DFT results

r²SCAN gives TiNbB₂(0 0 1) surface (Amm2, No. 38) (slab: large) an adsorption energy of O by r2SCAN of -2.118 eV.
r2SCAN+rVV10 gives caesium hexafluorohafnate(10-10) surface (P-3m1, No. 164) a surface energy of 0.29 J/m².
r²SCAN predicts that HfTi₃N₄ (Pm-3m, No. 221) has a magnetic moment of 0.00 μB per atom.
r²SCAN predicts that MgZrBi (P4/nmm) has a formation energy of -0.21 eV per atom.
derived from r2SCAN, and from the RPA on the lowest face (on RPBE's orbitals, with r2SCAN's relaxation) gives PmCd₂Sn (P4/mmm, No. 123) a ratio of shear modulus times atomic spacing to surface energy by the RPA of 11.6.
r2SCAN+rVV10 predicts that Hf₂CoIn (Fm-3m, No. 225) has a formation energy of -0.18 eV per atom.
r²SCAN gives FeIr (P-6m2, No. 187) a magnetic moment of 0.00 μB per atom.
r²SCAN gives D019 MoIr₃(10-10) surface a work function of 5.19 eV.